First-principles data

We ran HSE06-D3(BJ)//r2SCAN+rVV10 on HfCl4 adsorbed on a full inhibitor layer of hexafluoroacetylacetone (enol) (bound by Hhfac + OH* → C5HO2F6* + H2O; 2.5 per nm²), less one molecule per cell, on amorphous HfO2 with 6.7 OH/nm² (cell footprint 1.19 nm²) (remark: not checked against measurements; includes a rearrangement of the surface; one patch of a glass that a learned potential made; the reference layer relaxed to a lower form) and found that its adsorption energy for molecular (undissociated) adsorption, negative if favourable is -1.64 eV.

We ran optB88-vdW//r2SCAN+rVV10 on tetrakis(dimethylamido)hafnium adsorbed on a full inhibitor layer of diethyl disulfide (bound by Et2S2 → 2 C2H5S*; 2.7 per nm²) on clean W(110) (cell footprint 1.48 nm²) (remark: not checked against measurements) and found that its adsorption energy for molecular (undissociated) adsorption, negative if favourable is -0.94 eV.

We ran r2SCAN+rVV10 on Mo(CO)6 adsorbed on a full inhibitor layer of acetylacetone (enol) (bound by Hacac → C5H7O2* + ½ H2; 3.4 per nm²), less one molecule per cell, on clean (100) surface of TiN (cell footprint 1.78 nm²) (remark: not checked against measurements) and found that its adsorption energy for molecular (undissociated) adsorption, negative if favourable is -0.43 eV.

When (1-ethyl-1,4-cyclohexadiene)(ethylbenzene)ruthenium adsorbed on a full inhibitor layer of (dimethylamino)trimethylsilane (bound by SiMe3(NMe2) → SiC5H14N* + ½ H2; 1.9 per nm²) on bare Ru(0001) (1.57 nm² cell) is calculated with rev-vdW-DF2//r2SCAN+rVV10 (remark: not checked against measurements), the adsorption energy for molecular (undissociated) adsorption, negative if favourable is -0.66 eV.